Simulation summary

PET-OMat-S (machine-learned potential) gives MoFeGe (space group P-62m) (remark: not the ground state) a bulk elastic modulus of 163 GPa.